[PBEsol] 4-atom Pt cluster on θ-TaN(0001) with a full layer of NH in the sites of the next N, energetically best mounded or standing shape (remark: an idealized termination): minimum intra-cluster Pt-Pt bond length = 2.52 Å, d_min(N_surf) = 2.10 Å, net Bader charge of the cluster = 0.06 e, μ_spin(cluster), Hirshfeld = 0.8 Bohr magnetons, adhesion energy relative to the free cluster frozen in its supported geometry (positive = bound) = 3.22 eV